Calculated properties

Crystal, Symmetry, Functional, Least pitch of two waveguides at 1310 nm [nm]
Al6GaSb7, R3m, "MPB, on r2SCAN with the gap of HSE06", 919
LaMg3S6Sb5Se6, Cm, "MPB, on r2SCAN with the gap of HSE06", 1091
LiCu3Re6Te3Se6S2, R-3c, "MPB, on r2SCAN with the gap of HSE06", 918
rhombohedral boron monosulfide, -, "MPB, on r2SCAN+rVV10 with the gap of HSE06", 1361